Simulation summary

[GGA-PBEsol] Sc2Zr3Co2 (space group #12), pressurized to 6 GPa: volume = 17.9 Å³/atom
[vdW-DF-cx] Bi2Sn3As6 (space group #160): density of states within about 0.4 eV of the Fermi level = 0.259 states/eV per atom
[HSE06 hybrid DFT] CuAgGa4As2Te4 (space group C222), at 8 GPa: theoretical smallest direct gap = 1.272 eV
[r2SCAN meta-GGA] Fe2CoMn3Ni2 (space group #160), keeping the Fe2CoPd3Ni2 lattice: density of states within about 0.2 eV of the Fermi level = 0.766 states/eV per atom, spin polarisation near the Fermi level = -59.81 %, largest spin moment on one atom = 3.758 μB